PBEsol predicts that ZnSiN$_{2}$ (#156) (pressurized to 4.5 GPa) has a hole mass (harmonic mean over directions) of 0.658 m_e.